Simulation summary

Crystal, Space group, Case, Method, Remark, Result
Ta2WVS8, P-6m2, -, TM, doubtful, electronic density of states near the Fermi level (within about 0.4 eV) 0.409 states/eV per atom
YPdZn4, F-43m, "copper dopant on a palladium site, 1 in every 4 substituted", PBEsol, -, electronic density of states near the Fermi level (within about 0.4 eV) 0.504 states/eV per atom
Mg4IrPdIn2, P-6m2, -, r2SCAN+SOC, -, electronic density of states near the Fermi level (within about 0.4 eV) 0.426 states/eV per atom
Ti2CoIrRh2, P2/c, -, r2SCAN, -, electronic density of states near the Fermi level (within about 0.4 eV) 0.754 states/eV per atom
Mg3Rh2NiIn3, P-62m, "neutral indium-on-magnesium antisite, supercell size: 27 atoms", PBEsol, -, electronic density of states near the Fermi level (within about 0.4 eV) 0.459 states/eV per atom
ScHfPt6, P4/mmm, -, r2SCAN, -, electronic density of states near the Fermi level (within about 0.4 eV) 0.431 states/eV per atom
A15 Nb3Sn, Pm-3n, -, HISS, -, electronic density of states near the Fermi level (within about 0.4 eV) 0.918 states/eV per atom
TiCu2Al, Fm-3m, "Ag substituting for Al, 1 in 8", PBEsol, -, electronic density of states near the Fermi level (within about 0.4 eV) 0.401 states/eV per atom
Pt4Mg5Ga, C2/m, -, HSE06, -, electronic density of states near the Fermi level (within about 0.4 eV) 0.354 states/eV per atom; mixing enthalpy with respect to P-3m1 Pt2Mg3 and P-3m1 Pt2Ga3 -9.354 meV atom⁻¹
Y6Co2Zn, Immm, -, HSE06, -, electronic density of states near the Fermi level (within about 0.4 eV) 0.755 states/eV per atom
Ta4VGe3, C2/c, "neutral germanium-on-tantalum antisite, supercell size: 32 atoms", WC, -, electronic density of states near the Fermi level (within about 0.4 eV) 0.561 states/eV per atom
Mg9In2Al, P4/mmm, "neutral Al interstitial, 48-atom cell", HSE06, -, electronic density of states near the Fermi level (within about 0.4 eV) 0.344 states/eV per atom
Hf2Zr2Al3, Cmmm, "neutral zirconium monovacancy, supercell size: 28 atoms", PBEsol, -, electronic density of states near the Fermi level (within about 0.4 eV) 0.702 states/eV per atom
SrMg2AuGa, I4mm, -, TM, -, electronic density of states near the Fermi level (within about 0.4 eV) 0.583 states/eV per atom
YRu2Ga2B, P4/mmm, "neutral B-on-Ga antisite, 24-atom cell", optB88-vdW, -, electronic density of states near the Fermi level (within about 0.4 eV) 0.349 states/eV per atom
LaPdP, P63/mmc, "Zn substituting for Pd, 1 in 8", r2SCAN, doubtful, electronic density of states near the Fermi level (within about 0.4 eV) 0.469 states/eV per atom
TiNb3, P4/mmm, -, HSE06, -, electronic density of states near the Fermi level (within about 0.4 eV) 1.254 states/eV per atom
LaGaBi2, P6/mmm, "germanium dopant on a bismuth site (next to 4 Bi and 4 La), 1 in every 24 substituted", r2SCAN, -, electronic density of states near the Fermi level (within about 0.4 eV) 0.317 states/eV per atom
uranium trialuminide, Pm-3m, -, mBEEF, not the ground state, electronic density of states near the Fermi level (within about 0.4 eV) 1.416 states/eV per atom; electron spin polarization in an energy window around EF 59.58 %; max. atomic spin moment ms 2.083 Bohr magnetons
Cr3Fe3GeAs2, P31m, "gold dopant on an iron site, 1 in every 9 substituted", HSE12s, doubtful: the cell isn't fully relaxed, electronic density of states near the Fermi level (within about 0.4 eV) 0.236 states/eV per atom; electron spin polarization in an energy window around EF 56.65 %; total magnetic moment per cell 61 Bohr magnetons; max. atomic spin moment ms 4.099 Bohr magnetons
Pd2AuCu9, P4/mmm, "cadmium dopant on a copper site (site 2 of 4), 1 in every 36 substituted", HSE06, -, electronic density of states near the Fermi level (within about 0.4 eV) 0.188 states/eV per atom
yttrium tetraboride, P4/mbm, "bromine dopant on a boron site (site 2 of 3), 3.12% Br substitution", r2SCAN, -, electronic density of states near the Fermi level (within about 0.4 eV) 0.152 states/eV per atom
Ta2WAl, P4/mmm, "neutral aluminum monovacancy, supercell size: 32 atoms", LDA, -, electronic density of states near the Fermi level (within about 0.4 eV) 0.646 states/eV per atom
V6CrRu, P4/mmm, -, PBEsol, -, electronic density of states near the Fermi level (within about 0.4 eV) 1.050 states/eV per atom
Sc3Au2CuZn3, P31m, -, BLYP, -, electronic density of states near the Fermi level (within about 0.4 eV) 0.707 states/eV per atom
neptunium phosphide, Fm-3m, "tantalum dopant on a neptunium site, 1 in every 16 substituted", LDA, -, electronic density of states near the Fermi level (within about 0.4 eV) 2.866 states/eV per atom; electron spin polarization in an energy window around EF 79.25 %; total magnetic moment per cell 51.43 Bohr magnetons; max. atomic spin moment ms 3.033 Bohr magnetons
BaIrNiCu, R3m, -, HSE06, -, electronic density of states near the Fermi level (within about 0.4 eV) 0.294 states/eV per atom
TiCuAl, Imma, -, PBEsol, doubtful: it relaxed to a cell whose proportions differ from the given one's by over 8%, electronic density of states near the Fermi level (within about 0.4 eV) 0.864 states/eV per atom; electron spin polarization in an energy window around EF -6.52 %; max. atomic spin moment ms 0.703 Bohr magnetons
Ba2Pd4ZnIn3, C222, "neutral barium monovacancy, supercell size: 30 atoms", BEEF-vdW, -, electronic density of states near the Fermi level (within about 0.4 eV) 0.493 states/eV per atom
WMo4N5, P-6m2, -, HSE06, -, electronic density of states near the Fermi level (within about 0.4 eV) 0.455 states/eV per atom
Ta2NbW3C6, Cm, -, AM05, -, electronic density of states near the Fermi level (within about 0.4 eV) 0.515 states/eV per atom
Mg4La2AuAg, Amm2, -, rev-vdW-DF2, -, electronic density of states near the Fermi level (within about 0.4 eV) 0.659 states/eV per atom